Simulation summary

Calculations on nickel zinc silicide (Ni3ZnSi2) in P6/mmm, No. 191 with r²SCAN yield a formation energy of -0.41 eV per atom. With optB88-vdW, we obtain for AlIn4N4Sb in R3m, No. 160 a formation energy of -0.05 eV per atom. Calculations on Sr4H5F3 in P-43m with r²SCAN yield a formation energy of -1.99 eV per atom. With r²SCAN, we obtain for BC4Ga3K4 in Imm2, No. 44 a formation energy of 0.39 eV per atom. Calculations on CuKNa4O2Se in P4/mmm, No. 123 with WC (remark: doubtful: it includes the strain energy of another functional's geometry) yield a formation energy of -1.10 eV per atom. Calculations on Br3ClF4Rb2Sc2 in I4mm, No. 107 with PET-MAD-S 1.6 (machine-learned potential) yield a formation energy of -3.13 eV per atom. With AM05, we obtain for Mg2AuGaSe4 in I-42m a formation energy of -0.72 eV per atom. With SevenNet-0+D3(BJ) (machine-learned potential), we obtain for BaCaO6Se2 in R-3, No. 148 a formation energy of -1.98 eV per atom. Calculations on A15 V3Pd in Pm-3n with r²SCAN yield a formation energy of -0.15 eV per atom. Calculations on Sc3Al3PNO6 in Cm with PBEsol yield a formation energy of -2.54 eV per atom. Calculations on AsIn2Sb in R-3m, No. 166 with HSE06 (remark: doubtful: it includes the strain energy of another functional's geometry) yield a formation energy of -0.05 eV per atom. With PBEsol, we obtain for hafnium zirconium molybdenum nitride (Hf2Zr3MoN6) in P-62m, No. 189 a formation energy of -1.63 eV per atom. With r²SCAN, we obtain for scandium indium nitride (Sc7InN8) in I4/mmm, No. 139 a formation energy of -1.89 eV per atom. With PBEsol, we obtain for Au2Ga2S3Se in C2 a formation energy of -0.37 eV per atom. With r²SCAN, we obtain for intermetallic LaCuAl5 in P4/mmm, No. 123 a formation energy of -0.22 eV per atom. Calculations on Sr2PdGe in Amm2 with r²SCAN yield a formation energy of -0.68 eV per atom.